We ran DFT-PBEsol on GaIO$_6$Ra in No. 149 and found that its elastic constant C13 is 50.65 GPa, its elastic constant C33 is 122.1 GPa, its elastic constant C44 is 35.70 GPa, its Poisson's ratio (Hill average) is 0.309, its longitudinal speed of sound in a polycrystal is 4.842 km/s and its transverse speed of sound in a polycrystal is 2.543 km/s.

We ran DFT-PBEsol on CsGaH$_2$ in No. 63 and found that its lowest optical phonon at the zone centre (negative if imaginary) is 53.15 cm⁻¹.

When CaCs$_2$H$_4$ in No. 139 is calculated with DFT (r2SCAN), the volume is 23.4 Å³/atom.

We ran GFN1-xTB (tight binding) on GeC in P42/mnm and found that its volume is 13.1 Å³/atom.